First-principles data

Formula  Space group  Case  Theory  Remark  Result
hexagonal Ge2Sb2Te5  P-3m1  electrons  r2SCAN+SOC  The undoped crystal's own electrons and holes change the coefficient by 10 μV/K or more up to 10¹⁸ per cm³ at 300 K, up to 10¹⁹ at 600 K and up to 10²⁰ at 900 K, and the second set's often at heavier doping and lower temperature too. Those values, of which some even have their sign reversed, hang on the gap, and on giving electrons and holes the same relaxation time. r2SCAN usually makes a gap too narrow. HSE06 gives these bands a gap of 0.25 eV  largest ratio of power factor to scattering time at 600 K 78 ×10¹⁰ W/(m K² s); largest ratio of power factor to scattering time at 900 K 120 ×10¹⁰ W/(m K² s)
umangite (Cu3Se2)  -  -  r2SCAN  -  lowest bulk plasmon energy 17.31 eV; width of the energy range where the principal components of Re ε differ in sign 0.00 eV